Computed values

Ag<sub>3</sub>W<sub>4</sub> [Fmm2, No. 42] | revPBE (remark: doubtful: it includes the strain energy of another functional's geometry) | formation energy 0.4 eV per atom
ScSe<sub>2</sub>Te<sub>2</sub>V [P-6m2, No. 187] | rSCAN | density of states within about 0.2 eV of the Fermi level 0.406 states/eV per atom | spin polarisation near the Fermi level 22.47 % | largest spin moment on one atom 1.214 μB
hexagonal lithium peroxide, -1.5% biaxial strain in the (0001) plane | PBEsol | static dielectric constant 8
EuCu4P2 [P42/mnm] | PBE+U | net magnetic moment 1.0 μB per atom